Calculated properties

According to r2SCAN+rVV10, (Sr, Ta):HfO2, antipolar orthorhombic Pbca, Sr/(all cations) = 3.12%, Ta/(all cations) = 6.25% (fully relaxed Hf29Ta2SrO64 supercell, one special quasi-random structure) has an effective CN of Ta of 6.7, an average bond length of Ta of 2.049 angstrom, an effective CN of Hf of 6.8, an average bond length of Hf of 2.134 angstrom, an effective CN of Sr of 6.9 and an average bond length of Sr of 2.379 angstrom.